Al2SnTe (I-42d, no. 122), T/K = 300 | r2SCAN+rVV10 | phonon thermal conductivity (κph): 18 W/m-K | lattice thermal conductivity κl in the absence of isotopic disorder: 19 W/m-K | phonon thermal conductivity for a grain size of 100 nm: 6.7 W/m-K | phonon thermal diffusivity: 14 mm²/s | constant-volume heat capacity: 1.27 MJ/(m³ K) | anharmonic linewidth/frequency (heat-capacity-weighted, %): 0.70